Simulation summary

Compound  System  Method  Remark  Domain-wall migration barrier per unit area [mJ/m²]
(101̄0) 180° domain wall in wurtzite BN  m-plane IDB*, -4% basal-plane biaxial strain  LDA on r²SCAN+rVV10 geometries  not checked against measurements; the path didn't fully converge  1869.0